Computed values

Crystal & Symmetry & System & measured & Functional & Remark & Result \\
\hline
Mg2PBr & R3m & -1% biaxial strain in the (11-20) plane & - & HSE06@PBE & - & theoretical smallest direct gap 1.130 eV \\
TaNbAsN & Pc & - & - & PET-OMat-S (machine-learned potential) & - & shear modulus (Hill average) 45.95 GPa; Young's modulus (Hill average) 123.3 GPa \\
Pt$_3$Co$_3$Fe$_2$ & P-4m2 & - & - & DFT-PBE & - & lattice constant a 3.742 Å; lattice constant c 7.492 Å; density 13.83 g/cm³; mean distance to the nearest neighbour 2.606 Å; shortest distance from Fe to its first shell of neighbours 2.591 Å; longest distance from Fe to its first shell of neighbours 2.705 Å \\
Pt$_4$GeSi$_3$ & Pm & -0.8% uniaxial deformation along [010] & - & DFT-PBE & - & density of states within about 0.2 eV of the Fermi level 0.248 states/eV per atom; energy relative to the unstrained cell 0.378 meV/atom; uniaxial stress, positive in tension -0.943 GPa \\
PtSeTe & P3m1 & - & - & r2SCAN+rVV10 & without LO-TO splitting & highest zone-center phonon 194 cm-1 \\
Ge$_3$Si$_3$N$_8$ & R-3m & +2.4% [0001] uniaxial strain, lateral dimensions fixed & - & DFT-PBEsol & - & energy relative to the unstrained cell 9.788 meV/atom; uniaxial stress, positive in tension 14.42 GPa \\
alpha-Ga2O3 & R-3c & +2.4% uniaxial strain along [0001] & unstrained Ga2O3 (α (corundum), R-3c): smallest direct gap 5.3 eV & HSE06@PBE & - & theoretical smallest direct gap 3.940 eV \\
Nb$_2$Ta$_2$CN$_3$ & Cm & +1.5% uniaxial deformation along [100] & - & DFT-PBEsol & - & theoretical band gap 0.00 eV \\